bixbyite In2O3 (Ia-3), S atom occupying an O lattice site (S(O)), charge +1, spin 1/2, about C1 symmetry, nucleus: In with 6 O at 2.16 to 2.23 Å, 3.5 Å from the atom with the most spin by DD-PBE0 on HSE06 geometries (remark: this charge is never the stable one; the isotropic part lacks core polarization) -> A_iso(¹¹⁵In) -52.5 MHz, anisotropic ¹¹⁵In hyperfine interaction constant b (A∥ = a + 2b) -1.32 MHz